{"compound": "amorphous In-Ga-Zn oxide (In:Ga:Zn = 5:1:6)", "system": "O atom (neighbours In at 2.03 Å (which has 5 O), In at 2.05 Å (5 O), In at 2.08 Å (5 O); 3.04 Å from the defect) at interstitial H (charge -1; as H on metal; nearest metals Zn at 1.7 Å, Zn at 1.9 Å, In at 2.3 Å, Zn at 2.5 Å and Zn at 3.1 Å)", "method": "r2SCAN meta-GGA", "remark": "not checked against measurements; a learned potential made the glass; usually not the lowest form at this charge; includes a lasting rearrangement of the glass; without the cell's charged background, about 0.2 eV higher per unit of positive charge; with the core hole its sign may differ", "initial-state O 1s core-level shift (CLS) from the mean O binding energy in the defect-free film [eV]": -0.22, "initial-state chemical shift of the O 1s XPS binding energy from the same atom's defect-free value [eV]": 0.43}
{"compound": "amorphous In-Ga oxide (In:Ga = 1:5)", "system": "O atom (bonded to 2 In and 1 Ga; 3.79 Å from the defect) at an O vacancy (charge +2; the missing O was bonded to 3 Ga; nearest metals Ga at 2.2 Å, Ga at 2.6 Å, Ga at 2.9 Å, Ga at 3.1 Å and Ga at 3.1 Å)", "method": "r2SCAN meta-GGA", "remark": "not checked against measurements; a learned potential made the glass; without the cell's charged background, about 0.2 eV higher per unit of positive charge; with the core hole its sign may differ", "initial-state O 1s core-level shift (CLS) from the mean O binding energy in the defect-free film [eV]": -0.04, "initial-state chemical shift of the O 1s XPS binding energy from the same atom's defect-free value [eV]": -0.03}
{"compound": "amorphous indium gallium zinc oxide with an atomic ratio of In:Ga:Zn = 2:1:1", "system": "O atom (neighbours Zn at 2.05 Å (which has 4 O), In at 2.16 Å (5 O), In at 2.16 Å (5 O), In at 2.38 Å (6 O); 2.57 Å from the defect) at an O vacancy holding one H (charge -1; as H on metal; the missing O was bonded to 1 Ga and 2 Zn; nearest metals Zn at 1.6 Å, Ga at 1.6 Å, Zn at 2.6 Å, Zn at 2.7 Å and Zn at 3.4 Å)", "method": "r2SCAN meta-GGA", "remark": "not checked against measurements; a learned potential made the glass; it may ionize in a larger cell; metals trap two of the electrons, and in HSE06 such forms are almost never as stable as charge +1; without the cell's charged background, about 0.2 eV higher per unit of positive charge; with the core hole its sign may differ", "initial-state O 1s core-level shift (CLS) from the mean O binding energy in the defect-free film [eV]": -0.22, "initial-state chemical shift of the O 1s XPS binding energy from the same atom's defect-free value [eV]": -0.35}
{"compound": "amorphous Ga-Zn-O with Ga:Zn = 2:1", "system": "O atom (bonded to 2 Ga and 1 Zn; 2.74 Å from the defect) at an O vacancy with one H 3.5 Å away (charge -1; as H on metal; the missing O was bonded to 2 Ga and 1 Zn; the metals nearest to the vacant site are Ga at 1.3 Å, Ga at 1.8 Å, Zn at 2.1 Å, Ga at 3.2 Å and Ga at 3.5 Å)", "method": "r2SCAN meta-GGA", "remark": "not checked against measurements; a learned potential made the glass; metals trap two of the electrons; without the cell's charged background, about 0.2 eV higher per unit of positive charge; with the core hole its sign may differ", "initial-state O 1s core-level shift (CLS) from the mean O binding energy in the defect-free film [eV]": -0.22, "initial-state chemical shift of the O 1s XPS binding energy from the same atom's defect-free value [eV]": -0.18}
{"compound": "amorphous In-Ga-Zn oxide (In:Ga:Zn = 1:2:1)", "system": "O atom (bonded to 1 In and 2 Ga; to 1 In, 2 Ga and 1 Zn without the defect; 2.65 Å from the defect) at interstitial H (charge -1; as a hydroxyl; nearest metals Zn at 2.5 Å, Zn at 2.5 Å, Ga at 2.6 Å, Ga at 2.6 Å and Ga at 2.9 Å)", "method": "r2SCAN meta-GGA", "remark": "not checked against measurements; a learned potential made the glass; metals trap two of the electrons, and in HSE06 such forms are almost never as stable as charge +1; includes a lasting rearrangement of the glass; without the cell's charged background, about 0.2 eV higher per unit of positive charge; with the core hole its sign may differ", "initial-state O 1s core-level shift (CLS) from the mean O binding energy in the defect-free film [eV]": 0.24, "initial-state chemical shift of the O 1s XPS binding energy from the same atom's defect-free value [eV]": -0.21}
{"compound": "amorphous In-Ga oxide (In:Ga = 3:1)", "system": "O atom (bonded to 2 In and 2 Ga; 3.80 Å from the defect) at interstitial H (charge +1; as a hydroxyl; nearest metals In at 2.5 Å, In at 2.7 Å, In at 2.9 Å, In at 3.2 Å and In at 3.3 Å)", "method": "r2SCAN meta-GGA", "remark": "not checked against measurements; a learned potential made the glass; without the cell's charged background, about 0.2 eV higher per unit of positive charge; with the core hole its sign may differ", "initial-state O 1s core-level shift (CLS) from the mean O binding energy in the defect-free film [eV]": 0.71, "initial-state chemical shift of the O 1s XPS binding energy from the same atom's defect-free value [eV]": 0.18}
{"compound": "amorphous indium gallium zinc oxide with an atomic ratio of In:Ga:Zn = 2:3:1", "system": "O atom (bonded to 1 In and 2 Ga; 3.18 Å from the defect) at an O vacancy holding one H (charge -1; as H on metal; the missing O was bonded to 2 In, 1 Ga and 1 Zn; nearest metals In at 2.1 Å, Zn at 2.1 Å, Ga at 2.3 Å, In at 2.9 Å and Ga at 3.4 Å)", "method": "r2SCAN meta-GGA", "remark": "not checked against measurements; a learned potential made the glass; it may ionize in a larger cell; metals trap two of the electrons, and in HSE06 such forms are almost never as stable as charge +1; without the cell's charged background, about 0.2 eV higher per unit of positive charge; with the core hole its sign may differ", "initial-state O 1s core-level shift (CLS) from the mean O binding energy in the defect-free film [eV]": 0.35, "initial-state chemical shift of the O 1s XPS binding energy from the same atom's defect-free value [eV]": 0.08}
{"compound": "amorphous Ga-Zn-O with Ga:Zn = 1:2", "system": "O atom (bonded to 2 Ga and 2 Zn; 3.36 Å from the defect) at an O vacancy (charge 0; the missing O was bonded to 2 Ga and 1 Zn; nearest metals Zn at 1.5 Å, Ga at 1.9 Å, Ga at 2.4 Å, Zn at 3.2 Å and Zn at 3.4 Å)", "method": "r2SCAN meta-GGA", "remark": "not checked against measurements; a learned potential made the glass; with the core hole its sign may differ", "initial-state O 1s core-level shift (CLS) from the mean O binding energy in the defect-free film [eV]": 0.83, "initial-state chemical shift of the O 1s XPS binding energy from the same atom's defect-free value [eV]": 0.02}
{"compound": "amorphous In-Ga-Zn oxide (In:Ga:Zn = 1:1:2)", "system": "O atom (bonded to 1 In, 1 Ga and 2 Zn; 3.16 Å from the defect) at an O vacancy holding one H (charge +1; as H on metal; the missing O was bonded to 2 In and 2 Zn; nearest metals Zn at 1.7 Å, In at 2.2 Å, In at 2.5 Å, Zn at 2.7 Å and Ga at 3.2 Å)", "method": "r2SCAN meta-GGA", "remark": "not checked against measurements; a learned potential made the glass; without the cell's charged background, about 0.2 eV higher per unit of positive charge; with the core hole its sign may differ", "initial-state O 1s core-level shift (CLS) from the mean O binding energy in the defect-free film [eV]": 0.64, "initial-state chemical shift of the O 1s XPS binding energy from the same atom's defect-free value [eV]": 0.17}
{"compound": "amorphous In-Ga oxide (In:Ga = 2:1)", "system": "O atom (bonded to 3 In; 3.61 Å from the defect) at an O vacancy with one H 4.4 Å away (charge +1; as H on metal; the missing O was bonded to 1 In and 2 Ga; the metals nearest to the vacant site are Ga at 2.1 Å, Ga at 2.5 Å, In at 2.7 Å, In at 3.1 Å and Ga at 3.2 Å)", "method": "r2SCAN meta-GGA", "remark": "not checked against measurements; a learned potential made the glass; without the cell's charged background, about 0.2 eV higher per unit of positive charge; with the core hole its sign may differ", "initial-state O 1s core-level shift (CLS) from the mean O binding energy in the defect-free film [eV]": -0.45, "initial-state chemical shift of the O 1s XPS binding energy from the same atom's defect-free value [eV]": -0.03}
{"compound": "a-In2O3", "system": "O atom (bonded to 3 In; 2.87 Å from the defect) at two interstitial H from a split H2 (charge 0; as one H on metal and a hydroxyl; the metals nearest to either H are In at 1.9 Å, In at 2.1 Å, In at 2.6 Å, In at 2.6 Å and In at 3.1 Å)", "method": "r2SCAN meta-GGA", "remark": "not checked against measurements; a learned potential made the glass; includes a lasting rearrangement of the glass; with the core hole its sign may differ", "initial-state O 1s core-level shift (CLS) from the mean O binding energy in the defect-free film [eV]": -0.39, "initial-state chemical shift of the O 1s XPS binding energy from the same atom's defect-free value [eV]": -0.08}
{"compound": "amorphous In-Zn oxide (In:Zn = 1:3)", "system": "O atom (neighbours Zn at 1.99 Å (which has 4 O), Zn at 2.00 Å (4 O), Zn at 2.06 Å (4 O), In at 2.20 Å (4 O); 2.74 Å from the defect) at an O vacancy (charge +2; the missing O was bonded to 1 In and 3 Zn; nearest metals Zn at 2.3 Å, Zn at 2.3 Å, Zn at 2.5 Å, In at 2.5 Å and Zn at 3.1 Å)", "method": "r2SCAN meta-GGA", "remark": "not checked against measurements; a learned potential made the glass; includes a lasting rearrangement of the glass; without the cell's charged background, about 0.2 eV higher per unit of positive charge; with the core hole its sign may differ", "initial-state O 1s core-level shift (CLS) from the mean O binding energy in the defect-free film [eV]": 0.52, "initial-state chemical shift of the O 1s XPS binding energy from the same atom's defect-free value [eV]": 0.46}
{"compound": "amorphous Ga2O3", "system": "O atom (bonded to 3 Ga; 3.22 Å from the defect) at an O vacancy holding one H (charge -1; as H on metal; the missing O was bonded to 3 Ga; nearest metals Ga at 1.7 Å, Ga at 1.7 Å, Ga at 2.0 Å, Ga at 3.3 Å and Ga at 3.3 Å)", "method": "r2SCAN meta-GGA", "remark": "not checked against measurements; a learned potential made the glass; metals trap two of the electrons; without the cell's charged background, about 0.2 eV higher per unit of positive charge; with the core hole its sign may differ", "initial-state O 1s core-level shift (CLS) from the mean O binding energy in the defect-free film [eV]": -0.29, "initial-state chemical shift of the O 1s XPS binding energy from the same atom's defect-free value [eV]": -0.06}
{"compound": "amorphous indium gallium zinc oxide with an atomic ratio of In:Ga:Zn = 1:4:1", "system": "O atom (bonded to 2 In and 1 Ga; 3.67 Å from the defect) at interstitial H (charge -1; as a hydroxyl; nearest metals Ga at 2.5 Å, Ga at 2.7 Å, In at 2.7 Å, In at 2.7 Å and Zn at 2.8 Å)", "method": "r2SCAN meta-GGA", "remark": "not checked against measurements; a learned potential made the glass; metals trap two of the electrons, and in HSE06 such forms are almost never as stable as charge +1; includes a lasting rearrangement of the glass; without the cell's charged background, about 0.2 eV higher per unit of positive charge; with the core hole its sign may differ", "initial-state O 1s core-level shift (CLS) from the mean O binding energy in the defect-free film [eV]": 0.03, "initial-state chemical shift of the O 1s XPS binding energy from the same atom's defect-free value [eV]": 0.15}
{"compound": "amorphous indium gallium zinc oxide with an atomic ratio of In:Ga:Zn = 3:2:1", "system": "O atom (bonded to 2 In, 1 Ga and 1 Zn; to 3 In and 1 Ga without the defect; 2.61 Å from the defect) at an O vacancy with one H 6.8 Å away (charge +1; as H on metal; the missing O was bonded to 2 In, 1 Ga and 1 Zn; the metals nearest to the vacant site are Zn at 1.9 Å, In at 1.9 Å, Ga at 2.3 Å, In at 2.5 Å and In at 3.4 Å)", "method": "r2SCAN meta-GGA", "remark": "not checked against measurements; a learned potential made the glass; includes a lasting rearrangement of the glass; without the cell's charged background, about 0.2 eV higher per unit of positive charge; with the core hole its sign may differ", "initial-state O 1s core-level shift (CLS) from the mean O binding energy in the defect-free film [eV]": -0.27, "initial-state chemical shift of the O 1s XPS binding energy from the same atom's defect-free value [eV]": -0.20}
{"compound": "amorphous In-Zn-O with In:Zn = 2:1", "system": "O atom (bonded to 1 In and 3 Zn; to 2 In and 3 Zn without the defect; 2.81 Å from the defect) at an O vacancy (charge +2; the missing O was bonded to 1 In and 3 Zn; nearest metals Zn at 1.8 Å, Zn at 2.0 Å, In at 2.7 Å, Zn at 2.7 Å and In at 3.3 Å)", "method": "r2SCAN meta-GGA", "remark": "not checked against measurements; a learned potential made the glass; without the cell's charged background, about 0.2 eV higher per unit of positive charge; with the core hole its sign may differ", "initial-state O 1s core-level shift (CLS) from the mean O binding energy in the defect-free film [eV]": 0.50, "initial-state chemical shift of the O 1s XPS binding energy from the same atom's defect-free value [eV]": 0.61}